First-principles data

r2SCAN+rVV10 predicts that BaThTe₄ in Cmcm has a solar-weighted absorptance of a planar surface of 60 %, a localised surface plasmon Q factor (−ε1/ε2) for 633 nm light of 0.00, a reflectivity at 633 nm of 33 %, a visible light transmittance of a film 10 nm thick of 64 % and a polarization contrast in reflectance at 633 nm of 16 points.

a calculation of effective masses (r2SCAN on HSE06's structure, without spin-orbit coupling) predicts that RbScO₂ in R-3m has an average hole effective mass of 2.00 mₑ, an electron effective mass for density of states calculations of 1.46 mₑ, a lightest principal electron mass of 0.59 mₑ, an electron effective mass in the heaviest direction of 0.76 mₑ, an energy separation to the next conduction band at the CBM of 2.26 eV and a hole density-of-states effective mass of 8.56 mₑ.

DD-r2SCANH with spin-orbit coupling gives chalcopyrite CuGaSe₂ a calculated bandgap energy of 1.20 eV. Measurements on CuGaSe2 (I-42d) find a band gap of 1.63 eV (chalcopyrite, 298 K, one of two listed values).

r2SCAN+rVV10 predicts that KRuP in P4/nmm has a ρ of 3.50 g cm⁻³, a decomposition energy (negative if stable) of -51 meV/atom, a crystal binding energy relative to isolated atoms of 4.36 eV per atom and a DOS(EF) of 0.34 per eV per atom.